DFT-r2SCAN gives interstitial hydrogen in a stack of amorphous Al$_2$O$_3$ sandwiched between W(110) electrodes (distance 8.7 Å to the electrode's outermost atomic plane, interface 1, in the a-Al$_2$O$_3$ layer, 8.8×10¹³ cm⁻²) (remark: one site in one model; a lone defect's would differ; only one void was searched; not checked against measurements) an E$_f$(E$_F$,electrode) relative to molecular H$_2$ of 1.30 eV.
B3LYP-D4/C-PCM predicts that the second transition state in the aqueous cleavage of the Si-H bond of Si(GeH3)(OH)2-H (a cluster model of SiGe) by HF (3 further explicit waters, etchant at 1 mol/L, associative path; at this point: Si-H breaks and H transfer) has a Si-H bond distance (bond to the leaving group) of 1.714 Å and an imaginary-mode frequency ν$_i$ (magnitude) of 658 cm⁻¹.